Computed values

- bare W(110) surface, tricarbonyl(1,3-cyclohexadiene)ruthenium adsorbed, 1.13 nm² cell: rev-vdW-DF2//r2SCAN+rVV10 (remark: this method missed its lab check on desorption) molecular adsorption energy (negative if bound) -5.04 eV
- amorphous Si3N4 with 4.3×10¹⁴ cm⁻² NH2 and 4.3×10¹⁴ cm⁻² NH, HfCl4 adsorbed on a full inhibitor layer of 1,2-ethanedithiol (bound by ethanedithiol + NH2* → C2H5S2* + NH3; 3.4 per nm²), 1.16 nm² cell: r2SCAN+rVV10 (remark: not checked against measurements; one patch of a glass that a learned potential made; the reference layer relaxed to a lower form; the slab has a lower form) molecular adsorption energy (negative if bound) -1.26 eV